Simulation summary

r2SCAN+rVV10 predicts that AgAu2F12 in P-1 has an E_exfol of 15.9 meV/Å^2, an energy cost per atom of exfoliating a layer of 27 meV/atom, a monolayer ionization potential of 10.15 eV and an electron affinity (EA) of a single layer of 9.38 eV.
r2SCAN+rVV10 predicts that PbMgI4 in C2/m has an E_exfol of 11.1 meV/Å^2, an energy cost per atom of exfoliating a layer of 62 meV/atom and an exfoliation energy from a more stable stacking of 11.3 meV/Å^2.
r2SCAN+U+rVV10 gives rhombohedral Mg3MnCl8 in #166 an E_exfol of 11.5 meV/Å^2, an energy cost per atom of exfoliating a layer of 44 meV/atom, a monolayer ionization potential of 7.43 eV and an electron affinity (EA) of a single layer of 2.79 eV.
r2SCAN+rVV10 gives monoclinic Zr2TiTe6 in #12 an E_exfol of 21.5 meV/Å^2, an energy cost per atom of exfoliating a layer of 96 meV/atom, an exfoliation energy from a more stable stacking of 21.8 meV/Å^2, a monolayer DOS at EF of 0.32 per eV per atom and a Φ_monolayer of 4.98 eV.
r2SCAN+rVV10 predicts that rhombohedral CdCl2 in #166 has an E_exfol of 12.2 meV/Å^2, an energy cost per atom of exfoliating a layer of 52 meV/atom, a monolayer ionization potential of 8.35 eV, an electron affinity (EA) of a single layer of 3.67 eV and an overall nucleus-to-nucleus thickness of the 2D sheet of 2.89 Å.
r2SCAN+rVV10 gives triclinic NpH3CPO5 in #2 an E_exfol of 9.1 meV/Å^2, an energy cost per atom of exfoliating a layer of 20 meV/atom and a monolayer ionization potential of 6.75 eV.
r2SCAN+rVV10 gives tetragonal LuOI in #129 an E_exfol of 16.9 meV/Å^2, an energy cost per atom of exfoliating a layer of 42 meV/atom and a monolayer ionization potential of 6.41 eV.
r2SCAN+rVV10 gives tetragonal BaRhGe in #129 an E_exfol of 39.7 meV/Å^2, an energy cost per atom of exfoliating a layer of 116 meV/atom, a monolayer DOS at EF of 0.72 per eV per atom, a Φ_monolayer of 2.72 eV and a net moment μ_net of the free-standing layer of 0.51 μB per formula unit.
r2SCAN+U+rVV10 predicts that monoclinic Mn5(TeO3)4Cl2 in #14 has an E_exfol of 35.9 meV/Å^2, an energy cost per atom of exfoliating a layer of 68 meV/atom and an E_exf (unrelaxed layer) of 46.0 meV/Å^2.
r2SCAN+rVV10 predicts that monoclinic PtTiS4 in #10 has an E_exfol of 20.8 meV/Å^2, an energy cost per atom of exfoliating a layer of 71 meV/atom and a monolayer ionization potential of 6.22 eV.
r2SCAN+rVV10 gives rhombohedral Ba3Au2 in #166 an E_exfol of 36.0 meV/Å^2, an energy cost per atom of exfoliating a layer of 136 meV/atom, a monolayer DOS at EF of 0.85 per eV per atom, a Φ_monolayer of 2.65 eV and an overall nucleus-to-nucleus thickness of the 2D sheet of 7.33 Å.
r2SCAN+rVV10 predicts that LiSnI3 in Cmc21 has an E_exfol of 10.9 meV/Å^2, an energy cost per atom of exfoliating a layer of 36 meV/atom and a monolayer ionization potential of 6.04 eV.
r2SCAN+rVV10 gives monoclinic Cs3OF in #11 (remark: The free layer's ionisation energy lies outside the usual range, so it may be wrong) an E_exfol of 13.2 meV/Å^2, an energy cost per atom of exfoliating a layer of 43 meV/atom, a monolayer ionization potential of 1.48 eV and an electron affinity (EA) of a single layer of 0.70 eV.
r2SCAN+rVV10 gives monoclinic Pt2TiS6 in #12 an E_exfol of 19.6 meV/Å^2, an energy cost per atom of exfoliating a layer of 67 meV/atom and an exfoliation energy from a more stable stacking of 20.7 meV/Å^2.
r2SCAN+rVV10 predicts that triclinic SrBi5O9 in #1 has an E_exfol of 31.3 meV/Å^2, an energy cost per atom of exfoliating a layer of 57 meV/atom, an E_exf (unrelaxed layer) of 42.0 meV/Å^2 and a vacuum potential jump across the isolated layer of 0.69 eV.
r2SCAN+rVV10 gives Au2SnTe2 in R-3m an E_exfol of 25.9 meV/Å^2, an energy cost per atom of exfoliating a layer of 94 meV/atom, a Φ_monolayer of 4.65 eV, an overall nucleus-to-nucleus thickness of the 2D sheet of 4.63 Å and a monolayer strain on release from the crystal of -0.5 %.
r2SCAN+rVV10 gives Hf3ZrS8 in R-3m an E_exfol of 16.1 meV/Å^2, an energy cost per atom of exfoliating a layer of 62 meV/atom, an exfoliation energy from a more stable stacking of 17.9 meV/Å^2 and a monolayer ionization potential of 6.73 eV.
r2SCAN+rVV10 gives monoclinic MnPdTe4 in #12 an E_exfol of 29.5 meV/Å^2, an energy cost per atom of exfoliating a layer of 137 meV/atom, a monolayer DOS at EF of 0.38 per eV per atom, a Φ_monolayer of 4.71 eV and an overall nucleus-to-nucleus thickness of the 2D sheet of 3.00 Å.
r2SCAN+U+rVV10 gives monoclinic MnGeCl4 in #12 an E_exfol of 12.1 meV/Å^2, an energy cost per atom of exfoliating a layer of 50 meV/atom, a monolayer ionization potential of 7.03 eV and an electron affinity (EA) of a single layer of 3.51 eV.
r2SCAN+rVV10 predicts that monoclinic TlCl3 in #12 has an E_exfol of 11.1 meV/Å^2, an energy cost per atom of exfoliating a layer of 52 meV/atom, a monolayer ionization potential of 8.45 eV and an electron affinity (EA) of a single layer of 5.45 eV.
r2SCAN+rVV10 predicts that triclinic C8H7BaNO5 in #2 has an E_exfol of 20.2 meV/Å^2, an energy cost per atom of exfoliating a layer of 30 meV/atom, a monolayer ionization potential of 5.62 eV and an electron affinity (EA) of a single layer of 2.35 eV.
r2SCAN+rVV10 gives tetragonal BaSrAu in #107 an E_exfol of 52.3 meV/Å^2, an energy cost per atom of exfoliating a layer of 270 meV/atom, a monolayer DOS at EF of 0.59 per eV per atom, a vacuum potential jump across the isolated layer of 0.15 eV and a net moment μ_net of the free-standing layer of 0.59 μB per formula unit.
r2SCAN+rVV10 gives monoclinic TiSnS3 in #11 an E_exfol of 19.4 meV/Å^2, an energy cost per atom of exfoliating a layer of 48 meV/atom, an exfoliation energy from a more stable stacking of 19.7 meV/Å^2, a monolayer DOS at EF of 0.17 per eV per atom and a valence–conduction band overlap in the monolayer of 0.10 eV.
r2SCAN+rVV10 predicts that monoclinic ScIBr2 in #12 has an E_exfol of 11.7 meV/Å^2, an energy cost per atom of exfoliating a layer of 60 meV/atom and a monolayer ionization potential of 7.06 eV.